First-principles data

GeSe, sheet by PET-MAD-S 1.6 (machine-learned potential) (remark: doubtful: it relaxed to a cell whose proportions differ from the given one's by over 8%) → in-plane ⟨Y2D⟩ 24.99 N/m